Crystal, Method, Remark, Result
the gas-phase reaction Ti(NEt2)(OMe)3 → Ti(OMe)3 + NEt2, PBE0-D3(BJ), not checked against measurements, reaction entropy at 298 K and 1 bar 199 J/(mol K)
"isolated Ni_ad on Ir(111) (biaxial tension, ε = 3%)", r2SCAN+rVV10, this method missed its lab check on metal adatoms; the program warned about an electronic state, adsorption energy from the free atom (negative if bound) -4.311 eV